- BaAl5 (space group P6/mmm), (30-31) surface: r2SCAN+rVV10 surface formation energy 0.95 J/m^2
- Li5TaO5 (space group C2/m), (001) surface: DFT (r2SCAN) surface formation energy 0.77 J/m^2
- As3Te4 (space group #166), (10-17) slab: r2SCAN+rVV10 surface formation energy 0.25 J/m^2
- BaYCuS3 (space group #63), (011) slab: DFT (r2SCAN) surface formation energy 0.58 J/m^2
- Ho2RuIr3 (space group #194), (10-12) slab: DFT (r2SCAN) surface formation energy 2.06 J/m^2
- CaYCuAs2 (space group P63mc), (0001) surface: DFT (r2SCAN) surface formation energy 1.12 J/m^2
- PrGa2Al2 (space group #139), (116) slab: DFT (r2SCAN) surface formation energy 0.88 J/m^2
- Cu2SiSeS2 (space group #36), (010) slab: DFT (r2SCAN) surface formation energy 0.35 J/m^2
- TaFeAs (space group Pnma), (111) surface: DFT (r2SCAN) surface formation energy 1.31 J/m^2
- ThBi (space group #221), (221) slab: r2SCAN+rVV10 surface formation energy 0.99 J/m^2
- LiHg3 (space group P63/mmc), (30-31) surface: DFT-PBEsol surface formation energy 0.48 J/m^2
- PtTl (space group P63/mmc), (10-10) surface: DFT (r2SCAN) surface formation energy 0.73 J/m^2
- Ga2SeS5 (space group P1), (1-11) surface: r2SCAN+rVV10 surface formation energy 0.27 J/m^2
- Zr4BN3 (space group Cmcm), (111) surface: r2SCAN+rVV10 surface formation energy 2.00 J/m^2
- B2 ScAu, (110) slab: DFT (r2SCAN) surface formation energy 1.22 J/m^2
- V2InN (space group #194), (10-10) slab: DFT-PBEsol surface formation energy 1.60 J/m^2
- Hf3Sn (space group #139), (114) slab: r2SCAN+rVV10 surface formation energy 2.06 J/m^2
- ordered Ta0.5Nb1.5InC (space group #156), (10-11) slab: r2SCAN+rVV10 surface formation energy 2.28 J/m^2
- KCo(C2H8N2)(CO3)2·H2O (space group #13), (11-1) slab, spin-unpolarized: r2SCAN+U+rVV10 surface formation energy 0.30 J/m^2
- Cu3Ge (space group #221), (211) slab: DFT (r2SCAN) surface formation energy 1.25 J/m^2
- Sb5Se5S2 (space group #1), (10-1) slab: DFT (r2SCAN) surface formation energy 0.18 J/m^2
- ordered Ta0.75Nb0.25VO5 (space group #6), (001) slab: DFT (r2SCAN) surface formation energy 0.68 J/m^2
- LiMgF3 (space group R3c), (02-21) surface: DFT (r2SCAN) surface formation energy 0.94 J/m^2
- Nb3AsTe3 (space group #176), (12-30) slab: r2SCAN+rVV10 surface formation energy 1.10 J/m^2
- Pd4CdSi2 (space group P42/mnm), (101) surface: DFT (r2SCAN) surface formation energy 1.27 J/m^2
- MgBeSe2 (space group #33), (100) slab: DFT (r2SCAN) surface formation energy 0.46 J/m^2
- Gd3NCl6 (space group #2), (001) slab: DFT (r2SCAN) surface formation energy 0.10 J/m^2
- Hf2ZnAl5 (space group Pbam), (010) surface: DFT (r2SCAN) surface formation energy 1.69 J/m^2
- Y2Ir3Si5 (space group #72), (101) slab: DFT (r2SCAN) surface formation energy 1.53 J/m^2
- In5Si (space group Cmmm), (041) surface: DFT (r2SCAN) surface formation energy 0.25 J/m^2
- Sc2In3 (space group #83), (100) slab: DFT (r2SCAN) surface formation energy 1.04 J/m^2
- SrGa2 (space group P6/mmm), (0001) surface: DFT (r2SCAN) surface formation energy 1.08 J/m^2